two-atom system of uncharged Ca and In in free space, positive sign corresponds to δ+ on In, lowest electronic state obtained / scalar-relativistic r2SCAN / electric dipole moment μ(r = 2 Å) -2.33 D / electric dipole moment μ(r = 2.2 Å) -3.00 D / electric dipole moment μ(r = 2.4 Å) -3.73 D / electric dipole moment μ(r = 2.6 Å) -4.32 D / electric dipole moment μ(r = 2.8 Å) -2.00 D